First-principles data

r2SCAN+rVV10 gives non-polar orthorhombic (Pbcn) HfO2 with Zr on 75% of the cation sites, with the dopants filling adjacent cation planes in turn, normal to the polar phase's c axis (no external stress, supercell composition Zr$_{24}$Hf$_8$O$_{64}$) (remark: not checked against measurements) an energy relative to the polar orthorhombic Pca2_1 phase of 99.0 meV per formula unit.